Calculated properties

Formula  Case  Method  Remark  Mean shift in Ga 2p core-electron binding energy (ΔCEBE) across 16 sites, measured from the gallium average in the defect-free film [eV]  Ga 2p BE shift vs. the defect-free film's Ga mean (lowest of 16 sites) [eV]  Ga 2p core-level shift (CLS) from the mean Ga 2p BE of the defect-free film, maximum across 16 sites [eV]  1σ spread of the Ga 2p core-level binding-energy shift over 16 sites [eV]  Ga 2p XPS binding-energy shift from the element's average in the defect-free film (mean over the 6 sites 4-fold coordinated by O) [eV]  Ga 2p XPS binding-energy shift from the element's average in the defect-free film (mean over the 10 sites 5-fold coordinated by O) [eV]
amorphous Ga-Zn oxide (Ga:Zn = 5:1)  random atom, defect-free  HSE06 ΔSCF on r2SCAN geometries  not checked against measurements; a learned potential made the glass  -0.07  -0.42  0.43  0.25  0.00  -0.11